Calculated properties

Q: What does optB86b-vdW give for Cs3Au (Cmcm)?
A: The depth of a free layer's highest filled level below the vacuum's is 2.48 eV, the step in the vacuum level across a free layer is 0.00 eV, the calculated excess of a free layer's band gap over the crystal's is 0.00 eV, the net moment of a free layer is 0 μB per nm² and the exfoliation energy is 18.5 meV/Å².